Simulation summary

isolated slab with 12 metal-atom layers built from bulk ferroelectric Pca21 ZrO2 in the (001) orientation, polar axis c, with 2 H2O taken up on each face and 1 × (H⁺ taken off on the positive face and H⁺ added on the negative face) per 27 Å² cell
functional: r2SCAN+rVV10
remark: not checked against measurements
effective coordination number in cation layer 1, counted from the positively polarized surface: 6.7
effective coordination number in cation layer 2, counted from the positively polarized surface: 6.8
effective coordination number in cation layer 3, counted from the positively polarized surface: 6.8
effective coordination number in cation layer 4, counted from the positively polarized surface: 6.8
effective coordination number in cation layer 5, counted from the positively polarized surface: 6.8
effective coordination number in cation layer 6, counted from the positively polarized surface: 6.8

(001) slab in vacuum with 6 cation layers cleaved from bulk θ-Al2O3 (space group C2/m), indexed on a 11.8 × 2.9 × 5.6 Å cell, bare
functional: r2SCAN+rVV10
remark: not checked against measurements; it may have no barrier to the lower form; only metastable
CN_eff (cation layer 1 from the surface, two-face average): 3.9
CN_eff (cation layer 2 from the surface, two-face average): 4.4
CN_eff (cation layer 3 from the surface, two-face average): 4.9

a free-standing (110) film of 16 cation layers cut from polar orthorhombic (Pca21) HfO2, polar axis c, bare
functional: r2SCAN+rVV10
remark: not checked against measurements
CN_eff (cation layer 1 from the surface, two-face average): 5.3
CN_eff (cation layer 2 from the surface, two-face average): 6.7
CN_eff (cation layer 3 from the surface, two-face average): 6.9
CN_eff (cation layer 4 from the surface, two-face average): 6.8
CN_eff (cation layer 5 from the surface, two-face average): 6.8
CN_eff (cation layer 6 from the surface, two-face average): 6.8

6-cation-layer brookite TiO2(001) slab in vacuum, indexed on a 9.2 × 5.4 × 5.1 Å cell, with 2 × (O replaced by NH) on each face per 50 Å² cell
functional: r2SCAN+rVV10
remark: not checked against measurements
CN_eff (cation layer 1 from the surface, two-face average): 4.6
CN_eff (cation layer 2 from the surface, two-face average): 5.4
CN_eff (cation layer 3 from the surface, two-face average): 5.7

vacuum-separated Hf0.5Zr0.5O2 (110) slab containing 4 cation planes and constructed from the tetragonal structure (space group P42/nmc), indexed on a 3.6 × 3.6 × 5.2 Å cell, Hf and Zr in alternate planes, with 2 × (O replaced by 2 F) on each face per 26 Å² cell
functional: r2SCAN+rVV10
remark: not checked against measurements; the film left that phase as it relaxed, and what it became depends on the search
CN_eff (cation layer 1 from the surface, two-face average): 6.9
CN_eff (cation layer 2 from the surface, two-face average): 6.8

substrate-free film of 6 cation planes cut parallel to (100) from a halite-type MgO crystal (Fm-3m), bare
functional: r2SCAN+rVV10
remark: not checked against measurements
CN_eff (cation layer 1 from the surface, two-face average): 5.0
CN_eff (cation layer 2 from the surface, two-face average): 6.0
CN_eff (cation layer 3 from the surface, two-face average): 6.0